First-principles data

Formula & Space group & Functional & Remark & Result \\
\hline
ordered Cd0.6Hg0.4Se0.4Te0.6 & R3m & PET-OMAD-S (machine-learned potential) & - & softest optical mode frequency at q = 0 (negative if unstable) 16.29 cm^-1 \\
LaPd4Zn & Cmmm & HISS & - & average DOS within approximately ±0.2 eV of the Fermi level 0.266 states/eV per atom; Hill shear modulus 41.38 GPa; Young's modulus (Voigt–Reuss–Hill average) 111.5 GPa; Poisson's ratio (Voigt–Reuss–Hill average) 0.348; isotropic aggregate VP 4.303 km s⁻¹; vt (polycrystal) 2.080 km s⁻¹ \\
SrCaNBr & R-3m & LDA & - & bulk modulus 63 GPa \\
SnHg4Se2Te3 & Cm & PBEsol & - & Debye temperature derived from elastic moduli 115.1 K \\
Ta2W3Ti4 & P-3m1 & LAK & doubtful: it includes the strain energy of another functional's geometry & heat of formation 0.1 eV per atom \\
MgGaAlSeS2Te & P1 & AM05 & - & cell volume per atom 26 Å³/atom \\
Ba2OPo & P4/nmm & HSE06 & without LO-TO splitting & highest Γ-point phonon frequency 362 cm^-1 \\
CsAcOSe & R3m & r2SCAN & without LO-TO splitting & highest Γ-point phonon frequency 280 cm^-1 \\